## tetragonal NpPo2 (P4/nmm)
r2SCAN results
density: 10.75 g/cm³
energy above competing phases: -3 meV/atom
cohesive energy: 3.87 eV/atom
states at Fermi level: 0.20 per eV per atom

## tetragonal LaPt2P2 (lanthanum platinum phosphide) (P4/nmm)
r2SCAN results
density: 10.88 g/cm³
energy above competing phases: 96 meV/atom
cohesive energy: 5.54 eV/atom
states at Fermi level: 0.27 per eV per atom

## RhAuZn2 (Pmmm)
r2SCAN results
density: 12.43 g/cm³
energy above competing phases: 23 meV/atom
cohesive energy: 3.33 eV/atom
states at Fermi level: 0.28 per eV per atom

## LaNiGaGe2 (I4mm)
r2SCAN results
density: 7.33 g/cm³
energy above competing phases: 9 meV/atom
cohesive energy: 4.51 eV/atom
states at Fermi level: 0.37 per eV per atom

## half-Heusler MgPtSn
r2SCAN results
density: 8.99 g/cm³
energy above competing phases: -35 meV/atom
cohesive energy: 4.28 eV/atom
states at Fermi level: 0.41 per eV per atom

## orthorhombic Cs2ZnO2 (cesium zinc oxide) (Ibam)
PBEsol results
density: 5.50 g/cm³

## CdP2O6 (C2/c)
r2SCAN results
density: 3.66 g/cm³
energy above competing phases: 7 meV/atom
cohesive energy: 4.93 eV/atom
measured: CdP2O6 (orthorhombic, P212121): density 3.88 g/cm³ (X-ray diffraction)

## monoclinic Dy2O3
r2SCAN results
density: 9.06 g/cm³
energy above competing phases: 26 meV/atom
measured: Dy2O3 (Ia-3): density 8 g/cm³

## rhombohedral Mg3(BO3)2 (R-3c)
r2SCAN results
density: 3.12 g/cm³
energy above competing phases: 172 meV/atom
cohesive energy: 5.85 eV/atom
measured: Mg3(BO3)2 (kotoite, Pnnm): density 3.04 g/cm³ (given as specific gravity)

## tetragonal Tl2SrTa2O7 (thallium strontium tantalum oxide) (I4/mmm)
r2SCAN results
density: 8.85 g/cm³
energy above competing phases: -9 meV/atom
cohesive energy: 6.14 eV/atom

## tetragonal Co2PbP2 (cobalt lead phosphide) (I4/mmm)
r2SCAN results
density: 7.78 g/cm³
cohesive energy: 4.04 eV/atom
states at Fermi level: 0.377 per eV per atom

## hexagonal BaAlBO4 (P6_3)
r2SCAN results
density: 4.46 g/cm³
energy above competing phases: 29 meV/atom
cohesive energy: 6.40 eV/atom

## Mg2HfPd2 (I4/mmm)
r2SCAN results
density: 8.16 g/cm³
energy above competing phases: 18 meV/atom
cohesive energy: 4.19 eV/atom
states at Fermi level: 0.27 per eV per atom

## trigonal ScMg2 intermetallic (P-3m1)
r2SCAN results
density: 2.20 g/cm³
energy above competing phases: 41 meV/atom
cohesive energy: 2.48 eV/atom
states at Fermi level: 0.64 per eV per atom

## orthorhombic Ba5Nb2O10 (barium niobium oxide) (C222_1)
r2SCAN results
density: 5.86 g/cm³
cohesive energy: 6.12 eV/atom

## Sr3Ca3IrPt2 (P-6)
r2SCAN results
density: 6.48 g/cm³
energy above competing phases: 40 meV/atom
cohesive energy: 3.94 eV/atom
states at Fermi level: 0.34 per eV per atom

## trigonal YNb2CN2 (P-3m1)
PBE results
density: 7.23 g/cm³
energy above competing phases: 36 meV/atom
cohesive energy: 7.21 eV/atom
states at Fermi level: 0.29 per eV per atom

## orthorhombic Ca(N3)2 (Fddd)
r2SCAN results
density: 2.24 g/cm³
energy above competing phases: 86 meV/atom
cohesive energy: 4.60 eV/atom
measured: density 2.2 g/cm³

## tetragonal AcMgSi (actinium magnesium silicide) (I4/mmm)
r2SCAN results
density: 5.74 g/cm³
cohesive energy: 3.79 eV/atom
states at Fermi level: 0.271 per eV per atom

## cubic Pt3CuB (platinum copper boride) (Pm-3m)
r2SCAN results
density: 15.66 g/cm³
energy above competing phases: 185 meV/atom
cohesive energy: 5.49 eV/atom
states at Fermi level: 0.09 per eV per atom

## hexagonal BiHg2Hf4N3 (bismuth mercury hafnium nitride) (P-6m2)
r2SCAN results
density: 13.66 g/cm³
energy above competing phases: 142 meV/atom
cohesive energy: 5.36 eV/atom
states at Fermi level: 0.34 per eV per atom

## orthorhombic Ba3PdO (barium palladium oxide) (Pnma)
r2SCAN+rVV10 results
density: 6.05 g/cm³
cohesive energy: 4.15 eV/atom
states at Fermi level: 0.534 per eV per atom

## orthorhombic NaAlF4 (sodium aluminum fluoride) (Cmcm)
r2SCAN results
density: 2.98 g/cm³
energy above competing phases: 10 meV/atom
cohesive energy: 4.97 eV/atom

## As2O3 (P6/mmm)
vdW-DF3-opt2 results
density: 2.83 g/cm³
measured: As2O3 (amorphous): density 3738 kg/m³ (298 K)